First-principles data

SrIn2SnO6 in R-3, +1% biaxial strain in the (0001) plane, other dimensions held by HSE06 hybrid DFT (remark: doubtful) -> hole effective mass m_h* harmonically averaged over directions 1.761 mₑ
AgCaAs in P-6m2 by DFT (PBEsol) -> density of states N(E) averaged over approximately E_F ± 0.2 eV 0.156 states/eV per atom